## Ca2VO4 (space group Pbam, orthorhombic)
HSE06 results
calculated band gap: 3.15 eV

## TiIrCuZn (space group I-4m2, tetragonal)
r2SCAN results
electrons per atom (filled shells, Ti 3d): 3.0
band centre from the Fermi level (filled shells, Ti 3d): -2.40 eV
electrons per atom (filled shells, Ir 5d): 8.2
band centre from the Fermi level (filled shells, Ir 5d): -3.15 eV
electrons per atom (filled shells, Cu 3d): 9.7
band centre from the Fermi level (filled shells, Cu 3d): -3.63 eV

## Y2CoAl4Si2 (space group I4/mmm, tetragonal)
r2SCAN results
states at the Fermi level: 0.22 per eV per atom

## La2Pd2Ge3 (space group Cmcm, orthorhombic)
r2SCAN results
resistivity times mean free path along worst axis: 51.1 ×10⁻¹⁶ Ω m²